When a neutral Zr vacancy defect (Vac_Zr) (site 1 of 2) in PtZr2HfTe8 in P3m1, #156 (simulation box of 36 atoms) is calculated with r2SCAN+D3(BJ), the average outward movement of the atoms coordinating the defect site is -0.066 Å and the greatest distance moved by any host atom is 0.278 Å.
We ran r2SCAN on a neutral Al vacancy defect (Vac_Al) (next to 4 P) in Al3Ga3P4As2 in Cm, #8 (simulation box of 36 atoms) and found that its average outward movement of the atoms coordinating the defect site is 0.014 Å and its greatest distance moved by any host atom is 0.112 Å.